Computed values

Calculations on Sc6P2As3Sb [C2/m] with PBEsol yield an E<sub>f</sub> of -1.36 eV/atom.

With PBEsol, we obtain for Ag2GaS3 [Cc] an E<sub>f</sub> of -0.31 eV/atom.